formula  symmetry  case  functional  energy relative to the unstrained cell [meV/atom]  mean in-plane stress, positive in tension [GPa]
cubic Co4CdMgO8  F-43m  biaxially strained by +0.75% in the (110) plane  CHGNet 0.3.0 (machine-learned potential)  0.433  0.936